First-principles data

Compound & Case & Theory & Shortest Ir–Cl bond length [Å] & Ir–Cl bond length (max) [Å] & Distance between iridium and the coordinated water oxygen [Å] \\
\hline
water-solvated [IrCl4(H2O)2] complex & spin-1/2 octahedral complex & B3LYP-D4/C-PCM with no outer waters & 2.299 & 2.321 & 2.132 \\